First-principles data

(10-10)-oriented β-Si3N4 covered by NH2 and NH species at respective areal densities of 4.5 and 4.5 per nm², etch step (*N)3Si(OH) + H2O(g) → (*N)2Si(OH)2 + *NH (H2O breaking the Si-N back bond, with a neighbouring group of the surface as the proton's relay), 1.32 nm² slab model by r2SCAN+rVV10 → final-state length of the newly formed Si–O bond 1.64 Å, N-H bond length of the shorter new bond in the product structure 1.02 Å, r(N-H), longer new bond, product 1.02 Å